Simulation summary

Task: estimate the HSE06 result for the (110) facet of stannite copper cadmium germanium selenide (space group I-42m) (outermost layer CdGeSe2, subsurface Se, from the bulk band edges).
Answer: ionization energy 5.61 eV

Task: estimate the HSE06 result for the (10-10) surface of Sr3Al3Ge2SbO14 (space group P321) (ending in O over Sr, from the bulk band edges).
Answer: ionization energy 8.32 eV

Task: estimate the r2SCAN+rVV10 result for the (110) surface of Ca4GeSe5 (space group I4) (ending in half a plane of GeSe over CaSe, from the bulk band edges).
Answer: ionization energy 5.29 eV

Task: estimate the r2SCAN+rVV10 result for the (010) facet of orthorhombic KCaBr3 (potassium calcium bromide) (space group Pnma) (outermost layer KBr, subsurface Br, from the bulk band edges).
Answer: ionization energy 6.56 eV

Q: What does HSE06 give for the (001) facet of monoclinic CuNb13O33 (space group C2/m) (outermost layer half a plane of NbO, subsurface O, from the bulk band edges)?
A: The ionization energy is 7.45 eV.

Task: estimate the r2SCAN+rVV10 result for the (101) facet of tetragonal La2MgTe4 (space group I-42d) (outermost layer half a plane of La, subsurface Te, from the bulk band edges).
Answer: ionization energy 4.45 eV

Task: estimate the HSE06 result for the (0001) facet of trigonal MoSeS (molybdenum sulfide selenide) (space group P-3m1) (outermost layer Se, subsurface Mo, from the bulk band edges).
Answer: ionization energy 5.02 eV

Task: estimate the r²SCAN result for the (110) facet of luzonite-type InGa3N4 (outermost layer N, subsurface 2 Ga, from the bulk band edges).
Answer: ionization energy 6.09 eV

Task: estimate the HSE06 result for the (100) facet of orthorhombic Pb3ZrTi2O9 (space group Pmm2) (outermost layer ZrTi2O6, subsurface Pb3O3, from the bulk band edges).
Answer: ionization energy 5.71 eV

Task: estimate the r²SCAN result for the (100) surface of Cu3PSe2S2 (space group Pmn21) (ending in half a plane of Cu over S, from the bulk band edges).
Answer: ionization energy 5.61 eV

Task: estimate the r²SCAN result for the (001) facet of monoclinic Ag2P2O7 (space group C2/m) (outermost layer half a plane of Ag, subsurface 2 O, from the bulk band edges).
Answer: ionization energy 7.20 eV

Task: estimate the r2SCAN+rVV10 result for the (001) facet of orthorhombic Cd4TeSe3 (space group Pmm2) (outermost layer half a plane of Cd, subsurface TeSe, from the bulk band edges).
Answer: ionization energy 5.38 eV

Q: What does r²SCAN give for the (110) facet of monoclinic Ba3Bi2(PO4)4 (space group C2/c) (outermost layer O (out of 3 O), subsurface 2 O (out of 3 O) and Ba, from the bulk band edges)?
A: The ionization energy is 6.43 eV.

Q: What does r²SCAN give for the (001) facet of tetragonal Zn2SnGeAs4 (space group I-4) (outermost layer half a plane of As, subsurface ZnSn, from the bulk band edges)?
A: The ionization energy is 5.03 eV.

Task: estimate the HSE06 result for the (100) facet of cubic Mg4P6ON12 (space group I-43m) (outermost layer half a plane of P, subsurface Mg2N4, from the bulk band edges).
Answer: ionization energy 7.08 eV

Task: estimate the r²SCAN result for the (10-11) facet of hexagonal LuCuO2 (space group P63/mmc) (outermost layer half a plane of Lu, subsurface O, from the bulk band edges).
Answer: ionization energy 3.44 eV

Q: What does HSE06 give for the (13-3) facet of monoclinic Na2SnO3 (sodium stannate) (space group C2/c) (outermost layer O, subsurface Na2SnO, from the bulk band edges)?
A: The ionization energy is 6.43 eV.

Task: estimate the r²SCAN result for the (0001) facet of rhombohedral Ca3GeN3 (space group R-3) (outermost layer 3 Ca, subsurface GeN3, from the bulk band edges).
Answer: ionization energy 2.24 eV

Task: estimate the r²SCAN result for the (11-1) surface of Ca3CuIrO6 (space group C2/c) (ending in Ca over CaO2, from the bulk band edges).
Answer: ionization energy 2.92 eV

Task: estimate the HSE06 result for the (11-2) facet of monoclinic La2Si3O9 (space group C2/m) (outermost layer O, subsurface O and 2 O, from the bulk band edges).
Answer: ionization energy 8.01 eV

Q: What does HSE06 give for the (110) facet of orthorhombic CdZnO2 (space group Pna21) (outermost layer CdO, subsurface CdO, from the bulk band edges)?
A: The ionization energy is 6.27 eV.

Task: estimate the r²SCAN result for the (110) facet of cubic SnV4S8 (space group F-43m) (outermost layer S (out of VS), subsurface half a plane of S, V (out of VS), SnV2S4, VS, 2 S, VS and SnV2S4, from the bulk band edges).
Answer: ionization energy 5.46 eV

Task: estimate the r²SCAN result for the (10-2) facet of monoclinic BaPdF5 (space group C2/c) (outermost layer 2 F, subsurface BaPdF, from the bulk band edges).
Answer: ionization energy 6.17 eV

Q: What does r²SCAN give for the (11-2) surface of β-OsP4 (space group P-1) (ending in 2 P over 3 P, from the bulk band edges)?
A: The ionization energy is 5.75 eV.

Task: estimate the HSE06 result for the (11-20) facet of rhombohedral Cu3VTe3Se (space group R3m) (outermost layer half a plane of Cu2Te2, subsurface CuVTeSe, from the bulk band edges).
Answer: ionization energy 4.61 eV

Task: estimate the r2SCAN+rVV10 result for the (100) surface of C5H3ClCuNS (space group P21/c) (ending in Cl over H, from the bulk band edges).
Answer: ionization energy 3.91 eV

Q: What does r²SCAN give for the (010) facet of monoclinic TmP5 (thulium pentaphosphide) (space group P21/m) (outermost layer half a plane of TmP, subsurface P, from the bulk band edges) (remark: 4f levels left out)?
A: The ionization energy is 4.90 eV.

Task: estimate the r²SCAN result for the (001) surface of CoP2 (space group P21/c) (ending in P over P and Co, from the bulk band edges).
Answer: ionization energy 5.38 eV

Task: estimate the HSE06 result for the (110) facet of cubic In8As7P (space group F-43m) (outermost layer In4As4, subsurface In4As3P, from the bulk band edges).
Answer: ionization energy 5.25 eV

Task: estimate the r²SCAN result for the (10-11) facet of rhombohedral Sc3GaO6 (space group R-3) (outermost layer half a plane of Sc, subsurface O and O, from the bulk band edges).
Answer: ionization energy 6.04 eV

Q: What does HSE06 give for the (101) surface of KNaGdNbO5 (space group P4/nmm) (ending in half a plane of Na over 2 O, from the bulk band edges)?
A: The ionization energy is 4.96 eV.

Task: estimate the r²SCAN result for the (102) facet of tetragonal SrAgSF (space group P4/nmm) (outermost layer AgF, subsurface S, from the bulk band edges).
Answer: ionization energy 4.67 eV